Simulation summary

Task: estimate the r²SCAN+rVV10 result for the reaction In-O + HBr → In-Br + H-O of one molecule with one In-O bond in InGaZnO$_{4}$ (amorphous) (indium–oxygen bond of 2.08 Å taken as representative, attacked indium with 6 O neighbours, leaving oxygen bonded to 2 Ga and 2 In at 104°, 122° and 131° to the bond, in the product) (remark: a learned potential made the glass; other bonds change too; the molecule falls apart with no barrier; the attacked bond doesn't fully break).
Answer: Bader charge of the attacked In 1.89 e, Bader charge of the leaving O -1.32 e, Bader charge of the molecule's Br -0.63 e and Bader charge of the transferred H 0.63 e